| compound | system | functional | remark | result |
|---|---|---|---|---|
| an Al vacancy near the interface of pseudomorphic Al0.25Ga0.75N on GaN(0001) | 4.2 Å into the Al0.25Ga0.75N from interface 1, the Ga face, (0001), of GaN against Al0.25Ga0.75N, at a site bonded to 4 N | TASK | one site in one model; the defect moves or rebonds away from this site; a broken-symmetry spin state; the same calculation in HSE06 missed its lab check | effective correlation energy U (charge +2) -0.87 eV; effective correlation energy U (charge +1) 0.31 eV |
| Sn substituting for Zn near the a-Al2O3/a-InGaZn4O7 interface | layer: amorphous InGaZn4O7, distance from interface 2: 1.4 Å, bonded atoms: 4 O | HSE06 hybrid DFT | one site in one model; includes a wider rearrangement of the stack; not converged with the cell's size; this method missed its lab check | effective correlation energy U (charge +1) -0.93 eV |
| near-interface Al_Si in SiO2/4H-SiC (polar faces) | 1.3 Å into the amorphous SiO2 from interface 2, the C face, (000-1), of 4H-SiC against SiO2, at a site bonded to 1 C + 3 O | HSE06 hybrid DFT | one site in one model; this method missed its lab check | effective correlation energy U (charge 0) 0.24 eV |
| arsenic on the gallium site near the Al2O3/In0.5Ga0.5As(110) interface | 9.1 Å into In0.5Ga0.5As from interface 2, lower (110) face of In0.5Ga0.5As against Al2O3, site bonded to 4 As | r2SCAN meta-GGA | one site in one model; the same calculation in HSE06 missed its lab check | effective correlation energy U (charge +1) 0.36 eV; effective correlation energy U (charge 0) 0.95 eV |
| Cu substituting for Ga near the a-Al2O3/a-InGa3Zn2O8 interface | layer: amorphous InGa3Zn2O8, distance from interface 1: 0.4 Å, bonded atoms: 4 O | r2SCAN meta-GGA | one site in one model; not converged with the cell's size | effective correlation energy U (charge -1) 0.86 eV |
| gallium vacancy near the interface of Al2SiO5 with the (0001) surface of GaN | interface 1: Ga-polar GaN(0001) against Al2SiO5, site 6.1 Å into GaN with 4 N neighbours | HISS | one site in one model; a broken-symmetry spin state; the same calculation in HSE06 missed its lab check | effective correlation energy U (charge 0) 0.20 eV |
| interstitial oxygen near the interface between amorphous HfO2 and the underlying amorphous InGaZnO4 | located 0.7 Å inside the amorphous InGaZnO4 layer from interface 1, coordinated by 1 In + 1 O at charge +1 and by 1 Ga + 1 In + 1 Zn at charge -2 | HISS | one site in one model; includes a wider rearrangement of the stack; the defect moves or rebonds away from this site; not converged with the cell's size; its depth differs with its charge; the same calculation in HSE06 missed its lab check | effective correlation energy U (charge -1) -1.03 eV |